| Formula | System | Functional | Remark | E_seg relative to the most stable site in bulk Cu, averaged per solute atom (negative if bound) [eV] |
|---|---|---|---|---|
| H at the asymmetric grain boundary (Σ75, 52.2°, (3 -4 0)/(2 -11 10)) in face-centered cubic Cu | lowest arrangement found, 8.34 solute atoms per nm² | RPBE | not checked against measurements; a lower structure may exist | -0.23 |